| formula | case | theory | remark | result |
|---|---|---|---|---|
| bare (111)-oriented platinum surface | ordered monolayer of the sulfonic acid C18H38O3S (R-SO3H → RSO3* + ½ H2, R = octadecyl), 4.28 molecules per nm², 2 per cell | BEEF-vdW on rev-vdW-DF2 geometries | this kind of calculation missed its lab check; such changes were mostly too negative; includes a rearrangement of the surface | work function shift relative to the uncoated surface -1.26 eV |
| bare α-Al2O3(0001) | ordered monolayer of the carboxylic acid C13H26O2 (R-COOH → RCOO* + H*, R = dodecyl, H* on a surface anion), 2.56 molecules per nm², 1 per cell | BEEF-vdW on rev-vdW-DF2 geometries | this kind of calculation missed its lab check; such changes were mostly too negative | work function change upon coating (vacuum level shift, no band bending) -0.91 eV |
| bare rutile SnO2(110) | ordered monolayer of the carboxylic acid C8H8O2 (R-COOH → RCOO* + H*, R = benzyl, H* on a surface anion), 2.33 molecules per nm², 1 per cell | optB88-vdW on rev-vdW-DF2 geometries | this kind of calculation missed its lab check; sensitive to the slab's thickness; such changes were mostly too negative | work function change upon coating (vacuum level shift, no band bending) -2.20 eV |
| bare (111)-oriented iridium surface | ordered monolayer of the amine C10H6F17N (R-NH2 → RNH2*, R = 1H,1H,2H,2H-perfluorodecyl), 2.62 molecules per nm², 1 per cell | optB88-vdW on rev-vdW-DF2 geometries | this kind of calculation missed its lab check; such changes were mostly too negative; noisy by about 0.05 eV | work function shift relative to the uncoated surface -1.30 eV |